First-principles data

Q: What does HSE06 hybrid DFT give for CuIr3 (space group Cmmm)?
A: The energy of formation is 0.2 eV per atom.

Task: estimate the DFT (PBEsol) result for tetragonal BaGaAlS₄ (space group No. 125).
Answer: energy of formation -1.4 eV per atom

Q: What does HSE06 hybrid DFT give for LaGa3Al4 (space group P4/mmm)?
A: The energy of formation is -0.3 eV per atom.

Task: estimate the HSE06 hybrid DFT result for orthorhombic CsAuCaTe₂ (space group No. 67).
Answer: energy of formation -1.1 eV per atom